crystal	space group	system	method	remark	smallest-magnitude principal value of the ¹³⁹La hyperfine tensor [MHz]	¹³⁹La A-tensor principal component (intermediate in magnitude) [MHz]	lanthanum-139 principal hyperfine constant Azz (largest in magnitude) [MHz]
hexagonal lanthanum oxide	P-3m1, no. 164	point defect Ni_La, charge +1, spin 2, about Cs symmetry, nucleus: La with 7 O at 2.37 to 2.76 Å, 3.93 Å from the atom with the most spin, mean of 2 alike	hybrid DFT (HSE06)	hardly checked against measurements for such a metal; a lower, rearranged state exists; the isotropic part lacks core polarization	2.65	2.85	5.79